Simulation summary

compound & system & functional & remark & result \\
\hline
fragmentation of gas-phase SnH(NH$_{2}$)$_{2}$⁺ to NH$_{2}$⁺ and neutral SnH(NH$_{2}$) & - & ωB97M-V//ωB97X-D3(BJ) & not checked against measurements & dissociation energy at 0 K 6.07 eV \\
a 5-atom Ta cluster on Mo(110) & lowest flat-lying form & r2SCAN+rVV10 & - & shortest Ta-Ta distance within the cluster 2.74 Å; shortest distance to a surface Mo atom 2.52 Å; net Bader charge on the cluster 0.75 e; net Hirshfeld spin moment on the cluster 0.0 μB; adhesion energy against the free cluster frozen in this shape (positive if bound) 23.30 eV \\